Q: What does DFT-r2SCAN give for Al1 Pd2 Zn3 (C2/c)?
A: The quadrupole coupling size (Al) is 2.04 MHz and the highest NQR line (Al) is 0.605 MHz.